DFT results

MgS (P42/mnm, tetragonal), (100) slab, film thickness 10.2 Å | r²SCAN | E_vac − E_VBM: 6.9 eV
Ti6VSb2 (P-62m, hexagonal), substitutional tin on the antimony site (Sn_Sb), 1 out of 6 | optB88-vdW | average DOS within approximately ±0.4 eV of the Fermi level: 1.083 states/eV per atom
Rb2KOCl (Cmcm, orthorhombic), (100) slab, film thickness 4.1 Å | HSE | mean NN distance: 2.657 Å | slab thickness between the outermost nuclei: 3.388 Å | closest atom–atom distance: 2.465 Å
ZnBF5 (C2/c, monoclinic), substitutional gallium on the zinc site (Ga_Zn), 1 out of 4 | GGA-PBEsol | net spin magnetization integrated over the cell: 1 μ_B | largest on-site spin moment: 0.278 μ_B
RuO2 (P42/mnm), N substituting for O, 1 in 16 | rVV10 | average DOS within approximately ±0.4 eV of the Fermi level: 0.679 states/eV per atom
Co3PdPtNi3 (Fmmm, orthorhombic) | r²SCAN | ΔH_f: 0.0 eV/atom
FeCo2Ni2 (R-3m, rhombohedral) | r²SCAN | net magnetic moment μ: 1.5 μ_B/atom
PtSe2Br2 (C2/m, monoclinic) | HSE06+D3 | calculated electronic band gap: 1.3 eV
Pb2ScBiO6 (R-3, rhombohedral) | GGA-PBEsol | ΔH_f: -1.7 eV/atom
Cs2PtH4 (P42/mnm), (100) surface, 15.2 Å film | vdW-DF3-opt1 | electron affinity (EA): 1.6 eV
PdRhSe3 (R-3, rhombohedral) | GGA-PBEsol | mean atomic volume: 19 Å³ per atom
Mg2HfIn (P4/mmm), Ga substituting for In, 1 in 8 | N12 | average DOS within approximately ±0.4 eV of the Fermi level: 0.434 states/eV per atom
SiP (R-3m, rhombohedral), 2D sheet, 2L | HISS | E_vac − E_VBM: 6.1 eV
ScBi2InO6 (R3) | BLYP (remark: doubtful: it includes the strain energy of another functional's geometry) | ΔH_f: -1.9 eV/atom
Co3In2O8 (C2/m), neutral In interstitial, 26-atom cell | GGA-PBEsol (remark: doubtful: a label or description may not fit the structure that was computed) | average DOS within approximately ±0.4 eV of the Fermi level: 0.484 states/eV per atom | degree of spin polarisation around E_F: -17.66 % | net spin magnetization integrated over the cell: 0.950 μ_B | largest on-site spin moment: 0.651 μ_B
Co2PtSi2 (P4/mbm, tetragonal), (100) slab, film thickness 9.9 Å | HSE | calculated electronic band gap: 0.0 eV